Simulation summary

HSE run on ScCu2Al (Fm-3m), neutral Al-on-Cu antisite, 32-atom cell finished: density of states within about 0.4 eV of the Fermi energy = 0.215 states/eV per atom
GGA-PBEsol run on SrIrIn₆ intermetallic (Pmma, No. 51), neutral strontium vacancy (V_Sr), 32-atom cell, from the pure elements finished: ΔEf = 2.23 eV